Calculated properties

1. wurtzite aluminum nitride in P6₃mc, B replacing Al paired with a missing Al atom, charge 0, spin 3/2, about C1 symmetry, nucleus: N with 1 B at 1.59 Å and 2 Al at 1.93 to 1.94 Å, with the most spin: DD-PBE0 on HSE06 geometries isotropic ¹⁴N hyperfine coupling a 9.69 MHz, axial ¹⁴N hyperfine coupling b (A∥ = a + 2b) 12.3 MHz, quadrupole coupling eQVzz/h of ¹⁴N 4.42 MHz, net spin on the atom (in its Voronoi cell) 0.783 electrons